Formula, Symmetry, Case, Method, Result
Pb0.486Ba0.514Te, Fm-3m, random alloy, r2SCAN+rVV10, mean nearest neighbour distances (Pb–Te) 3.32 Å; mean nearest neighbour distances (Ba–Te) 3.45 Å
CdSn0.75Si0.25As2, I-42d, random alloy, r2SCAN+rVV10, mean nearest neighbour distances (Sn–As) 2.61 Å; mean nearest neighbour distances (Si–As) 2.38 Å